Computed values

Q: What does a learned potential, on a structure that the potential relaxed and DFT didn't give for Ir2PtSi4 in No. 62?
A: The volume after relaxation with a machine-learning interatomic potential instead of DFT is 14.47 Å3/atom, the ΔE_f with both energy and relaxation from an ML potential instead of DFT is -0.572 eV/atom and the ML-potential decomposition energy (negative if stable, structure relaxed by the potential and not by DFT) is 73 meV/atom.

Q: What does a learned potential, on a structure that the potential relaxed and DFT didn't give for HgTaO3 in No. 92?
A: The volume after relaxation with a machine-learning interatomic potential instead of DFT is 14.68 Å3/atom, the ΔE_f with both energy and relaxation from an ML potential instead of DFT is -2.287 eV/atom and the ML-potential decomposition energy (negative if stable, structure relaxed by the potential and not by DFT) is -8 meV/atom.